| Formula | Symmetry | Case | Method | Remark | Result | lab value |
|---|---|---|---|---|---|---|
| Ti2Ag | I4/mmm | - | MACE-MPA-0 (machine-learned potential) | - | volume 17.2 Å³/atom | - |
| cubic Zr3Ag | Pm-3m, #221 | neutral Zr vacancy defect (site 2 of 2), 32-atom cell | DFT-PBE | - | N(E) within ~0.4 eV of EF 1.287 states/eV per atom | - |
| (11-20) trigonal Si2GeSn surface | P3m1, #156 | 6.1 Å film, hydrogen-capped | AM05 | - | ionisation energy 4.92 eV | - |
| (110) rock-salt titanium(III) nitride surface | Fm-3m, #225 | 5.9 Å film | vdW-DF | - | WF 3.11 eV | TiN (Fm-3m): work function 4.7 eV |
| hexagonal lanthanum sesquioxide (La2O3) | P6/mmm, #191 | substitutional F impurity at the O site, 1 in 18 | PW91 | - | calculated widest gap in the density of states around EF 1.668 eV; calculated E_LUMO − E_HOMO 0.000 eV | undoped La2O3 (P-3m1): band gap 6.0 eV |
| tetragonal IrAl2 | P4/mmm, #123 | substitutional Sn impurity at the Al site, 1 in 16 | rev-vdW-DF2 | - | N(E) within ~0.4 eV of EF 0.328 states/eV per atom | - |
| orthorhombic Sn2SSe | Amm2, #38 | isolated sheet, 4 layers | HSE06@PBE | doubtful | calculated lowest direct band-gap energy E_dir 0.888 eV | - |
| monoclinic PtNi3Ge2Si2 | Pm, #6 | - | DFT-PBEsol | - | N(E) within ~0.4 eV of EF 0.302 states/eV per atom | - |
| WSSe | - | isolated sheet | HSE06@PBE | doubtful | ionisation energy 5.33 eV | - |
| 1T-nickel ditelluride | - | neutral Ni vacancy defect, 27-atom cell | PBE+D3(BJ) | - | N(E) within ~0.4 eV of EF 0.549 states/eV per atom | - |
| TaSiC2 | R3m | - | MACE-MPA-0 (machine-learned potential) | - | stiffness matrix element C44 42.09 GPa; Poisson's ratio (Hill) 0.352; longitudinal sound velocity vl (polycrystalline) 5.523 km/s; transverse acoustic velocity vT in polycrystalline form 2.641 km/s; elastic Debye temperature θD 382.5 K | - |
| triclinic PdPtGe | P1, #1 | neutral Pt vacancy defect (site 1 of 3), 27-atom cell | DFT (r2SCAN) | - | N(E) within ~0.4 eV of EF 0.231 states/eV per atom | - |
| MgScGaO4 | R3m | (11-20) surface, 4.9 Å film | DFT (LDA) | - | ionisation energy 5.89 eV | - |
| In2CO | P-6m2 | (11-20) surface, 7.7 Å film | DFT (LDA) | - | WF 5.01 eV | - |
| tetragonal silver monoiodide | P4/nmm, #129 | - | PBE+D3(BJ) | - | calculated energy gap 1.22 eV | AgI (cubic): band gap 2.8 eV |
| trigonal ZrSnS2Se2 | P3m1, #156 | substitutional Br impurity at the S site (next to 3 Sn), 1 in 8 | PBE+D3(BJ) | - | cell length a 3.745 Å; cell parameter along the c axis 12.00 Å; average bond length at the dopant site (3 nearest neighbors) 2.879 Å; lattice volume change on a per-atom basis 2.178 % | - |